Computed values

formula & space group & system & functional & result \\
\hline
Ti₂Sn & Pnma & - & SG4 & density of states within about 0.4 eV of the Fermi level 1.030 states/eV per atom \\
Rb2Sb2Al2O7 & P-3m1 & Cl substituting for O (5-fold site), 1 in 14 & hybrid DFT (HSE06) & calculated widest gap near the Fermi level 2.057 eV; calculated gap between filled and empty levels 1.545 eV; net spin moment of the cell 1 μB; largest spin moment on one atom 0.504 μB \\